{"formula": "HgZn3S4", "sg": "I-42m", "xc": "r2SCAN", "formation energy from the elements [eV atom⁻¹]": -0.8}
{"formula": "Cd1 Li2 Rb4 Te4", "sg": "Amm2", "xc": "r²SCAN+rVV10", "formation energy from the elements [eV atom⁻¹]": -1.1}
{"formula": "rocksalt potassium bromide", "sg": "Fm-3m", "xc": "optB86b-vdW", "formation energy from the elements [eV atom⁻¹]": -1.8, "experiment": "formation enthalpy -93.7 kcal/mol, or -2.03 eV/atom (NaCl type, 298 K)"}
{"formula": "CuAgSn", "sg": "Pnma", "xc": "r2SCAN", "formation energy from the elements [eV atom⁻¹]": 0.1}
{"formula": "Sc3Ru3BAs2", "sg": "P-62m", "xc": "r2SCAN", "formation energy from the elements [eV atom⁻¹]": -1.0}
{"formula": "Li2RuSi", "sg": "P4/nmm", "xc": "r2SCAN", "formation energy from the elements [eV atom⁻¹]": -0.5}
{"formula": "KNb2S4", "sg": "Pmm2", "xc": "r2SCAN", "formation energy from the elements [eV atom⁻¹]": -1.4}
{"formula": "β-YF3-type lutetium(III) fluoride", "xc": "r2SCAN", "formation energy from the elements [eV atom⁻¹]": -4.4, "experiment": "formation enthalpy -1701 kJ/mol (orthorhombic)"}
{"formula": "F5 Li2 O1 V1", "sg": "Imm2", "xc": "r²SCAN+rVV10", "formation energy from the elements [eV atom⁻¹]": -3.0}
{"formula": "Na3HO", "sg": "R-3m", "xc": "rev-vdW-DF2", "formation energy from the elements [eV atom⁻¹]": -0.9}
{"formula": "CsInS2", "sg": "I-42d", "xc": "r2SCAN", "formation energy from the elements [eV atom⁻¹]": -1.1}
{"formula": "Cd1 Te1 Zr2", "sg": "Fm-3m", "xc": "r²SCAN+rVV10", "formation energy from the elements [eV atom⁻¹]": -0.3}
{"formula": "H1 Nb2 Tc1", "sg": "I4/mcm", "xc": "r2SCAN", "formation energy from the elements [eV atom⁻¹]": -0.1}
{"formula": "Cs4Na3Ac7O14", "sg": "P3m1", "xc": "r2SCAN", "formation energy from the elements [eV atom⁻¹]": -2.7}
{"formula": "K1 Nb1 O5 Ta1", "sg": "Amm2", "xc": "r²SCAN+rVV10", "formation energy from the elements [eV atom⁻¹]": -2.9}
{"formula": "N4 Nb3", "sg": "Amm2", "xc": "PBEsol", "formation energy from the elements [eV atom⁻¹]": -1.2}
{"formula": "Br4 K2 Nb1 O1", "sg": "P4mm", "xc": "r²SCAN+rVV10", "formation energy from the elements [eV atom⁻¹]": -1.9}
{"formula": "Au2 Te2 Tl1", "sg": "I4/mmm", "xc": "r2SCAN", "formation energy from the elements [eV atom⁻¹]": -0.1}
{"formula": "F1 I1 Tl1", "sg": "C2/m", "xc": "rev-vdW-DF2", "formation energy from the elements [eV atom⁻¹]": -1.2}
{"formula": "Ca2 In1", "sg": "Pnma", "xc": "r²SCAN+rVV10", "formation energy from the elements [eV atom⁻¹]": -0.5}
{"formula": "Cu1 Li4 N2 Na1", "sg": "P6/mmm", "xc": "r2SCAN", "formation energy from the elements [eV atom⁻¹]": -0.3}
{"formula": "Cu3 Se2 Ta1 Te2", "sg": "Cmm2", "xc": "r2SCAN", "formation energy from the elements [eV atom⁻¹]": -0.5}
{"formula": "Bi2 Cs4 Na1", "sg": "R-3m", "xc": "r²SCAN+rVV10", "formation energy from the elements [eV atom⁻¹]": -0.5}
{"formula": "Ga1 In1 Na2 S4", "sg": "I-4", "xc": "r²SCAN+rVV10", "formation energy from the elements [eV atom⁻¹]": -1.1}